Calculated properties

Crystal, Space group, Theory, Remark, Result
LuNi5, "P6/mmm, no. 191", r²SCAN, -, average DOS within approximately ±0.2 eV of the Fermi level 0.742 states/eV per atom; spin polarisation in the vicinity of the Fermi level -52.98 %; maximum atom-resolved spin moment 0.456 μB
La2CuAu3Sn4, P-4m2, vdW-DF3-opt1, -, computed band gap 0.00 eV
LaTaN2O, "P4mm, no. 99", LDA, without LO-TO splitting, maximum zone-center phonon frequency (no LO-TO splitting) 685 cm-1
W2RuAg, "P4/mmm, no. 123", r2SCAN-L, -, average DOS within approximately ±0.2 eV of the Fermi level 0.607 states/eV per atom; mean carrier speed at the Fermi energy 4.582 10⁵ m/s